one Hf atom on free-standing monolayer 1H-MoSe2 with O in place of one Se of the upper face (at its deepest site) was studied in r2SCAN+rVV10 (remark: at its deepest site the atom has taken the place of one Mo, which it pushed off; a lower state that displaces an atom of the sheet isn't counted), where its out-of-plane position relative to the sheet centre plane equals -0.54 Å, its Bader charge of Hf equals 1.80 e, its local magnetic moment on the Hf atom from Hirshfeld partitioning equals 0.00 Bohr magnetons, its M_tot equals 0.0 Bohr magnetons, its minimum Hf–O distance equals 2.25 Å and its minimum Hf–Se distance equals 2.54 Å.
Within r2SCAN+rVV10, one Pt atom on free-standing monolayer 1H-MoS2 with one S vacancy in the upper face, at 4% biaxial tension (where it lands from above) (remark: this method missed its lab check) is found to have an out-of-plane position relative to the sheet centre plane of 1.68 Å.
Within r2SCAN+rVV10, a single Ar atom on free-standing single-layer 1H-MoSe2 with a monovacancy in the upper Se plane (physisorbed on the top face, at its minimum) is found to have a height h relative to the sheet's mid-plane (positive above) of 4.11 Å, an off-center distance from the middle of the defect, parallel to the surface of 0.00 Å, a Bader charge on Ar of -0.02 e, a minimum Ar(guest)–Se(sheet) distance of 3.97 Å, a displacement of the most displaced sheet atom of 0.00 Å and a net spin magnetisation of 0.00 Bohr magnetons.
Within r2SCAN+rVV10, single Sr atom on free-standing monolayer 1H-MoS2 with one S of the top layer substituted by O (adsorbed from below) (remark: this method missed its lab check) is found to have an out-of-plane position relative to the sheet centre plane of -3.58 Å.
single Ca atom on free-standing monolayer 1H-MoSe2 with one Se of the top layer substituted by O (adsorbed from below) was studied in r2SCAN+rVV10 (remark: this method missed its lab check), where its out-of-plane position relative to the sheet centre plane equals -3.69 Å.
lone scandium atom on a free-standing one-layer GaSe membrane with one missing Se atom in the top face (activated state for permeation through the membrane) was studied in r2SCAN+rVV10, where its out-of-plane position relative to the sheet centre plane equals -0.40 Å, its Bader charge of Sc equals 1.59 e, its local magnetic moment on the Sc atom from Hirshfeld partitioning equals 0.23 Bohr magnetons, its M_tot equals 1 Bohr magnetons, its minimum Sc–Se distance equals 2.64 Å and its minimum Sc–Ga distance equals 2.65 Å.
single Nb atom on free-standing monolayer 1H-WSe2 with one Se of the top layer substituted by O (adsorbed from below) was studied in r2SCAN+rVV10 (remark: this method missed its lab check), where its out-of-plane position relative to the sheet centre plane equals -3.18 Å.
Within r2SCAN+rVV10, one Zr atom on a free-standing trigonal-prismatic (1H) WS2 monolayer missing two adjacent S atoms from its upper face (activated state for permeation through the membrane) is found to have an out-of-plane position relative to the sheet centre plane of 0.45 Å, a Bader charge of Zr of 1.32 e, a local magnetic moment on the Zr atom from Hirshfeld partitioning of 0.00 Bohr magnetons, a M_tot of 0.0 Bohr magnetons, a minimum Zr–S distance of 2.50 Å and a minimum Zr–W distance of 2.54 Å.